Within r2SCAN+rVV10, NbBiPb2O6 (space group #146) is found to have a hole mass (harmonic mean over directions) of 0.660 m_e.

Within r²SCAN, Ac2SeSCl2 (space group #115) is found to have a density of 5.786 g/cm³, a mean distance to the nearest neighbour of 3.086 Å, a mean distance from S to its 4 nearest neighbours of 3.068 Å and a mean distance from Se to its 4 nearest neighbours of 3.121 Å.

Within optPBE-vdW, PtRuO4 (space group #65) is found to have a formation energy of -0.95 eV/atom.

MoWAl (space group I4mm) was studied in HSE06, where its calculated band gap equals 0.00 eV.